Calculated properties

Formula & Space group & Functional & Remark & Energy of formation [eV per atom] \\
\hline
hexagonal TaNb$_2$CN$_2$ & P$\bar{6}$m2, #187 & PET-OMAD-S (machine-learned potential) & - & -1.0 \\
Ag2CuPb & Pmn21 & MS2 & doubtful: it includes the strain energy of another functional's geometry & 0.1 \\